Computed values

rock salt ZnO with Na on 8.33% of the cation sites and Sc on 8.33% of the cation sites, stress-free, one quasi-random Zn40Na4Sc4O48 cell by r²SCAN+rVV10 (remark: not checked against measurements) -> lattice constant a 4.291 Å
h-BN-like Zn0.67Mg0.33O with 8.33% In and 4.17% compensating vacancies on the cation sublattice, constrained to be planar, zero stress, one Zn26Mg16In4O48 special quasirandom structure (SQS) by LDA (remark: not checked against measurements) -> lattice constant a 3.442 Å, lattice constant c 4.315 Å